First-principles data

Compound; System; Functional; Remark; Nearest Ru neighbor distance of the Sc solute [Å]; Nearest Cu neighbor distance of the Sc solute [Å]; Bader partial charge of the Sc impurity atom [e]; Voronoi volume of the Sc solute [Å3]
Sc at the coincidence boundary between Cu (111) and Ru (0001); most stable solute site, one solute atom every 0.72 nm², 13:12 match of surface cells, rotated 16.1°, Ru strained -2.7% and -2.7% in-plane; r²SCAN; an idealized interface, with no sites tried inside the Ru; 2.40; 2.61; 1.49; 13.8